DFT results

compound & space group & functional & remark & net spin moment [μ_B/atom] \\
\hline
CdTi4(AsO4)6 & P21/c & DFT (r2SCAN) & - & 0.0 \\
Ba2MgS3 & Pnma & HSEsol & - & 0.0 \\
Y2CoSe & Cmcm & DFT (r2SCAN) & - & 0.0 \\
Be3Al4O9 & P1 & hybrid DFT (HSE06) & - & 0.0 \\
Ba2HoGaSe5 & Pnma & hybrid DFT (HSE06) & 4f moments left out & 0.0 \\
TlBaSnTaO6 & F-43m & hybrid DFT (HSE06) & - & 0.0 \\
BaY2SiO3N2 & I4cm & r²SCAN+rVV10 & - & 0.0 \\
Zr2BN & Cmcm & DFT (r2SCAN) & - & 0.0 \\